Computed values

HSE06 on r2SCAN geometries gives a Ga atom (bonded to 4 O; 3.39 Å from the defect) at interstitial H (charge -1; as H on metal; nearest metals Zn at 1.8 Å, In at 2.0 Å, Zn at 2.1 Å, Ga at 3.1 Å and Ga at 3.4 Å) in a-InGaZnO4 (cooling rate 3 K/ps) (remark: such values missed their lab check; a learned potential made the glass; usually not the lowest form at this charge; includes a lasting rearrangement of the glass) a quadrupole coupling C_Q of ⁷¹Ga of -16.8 MHz.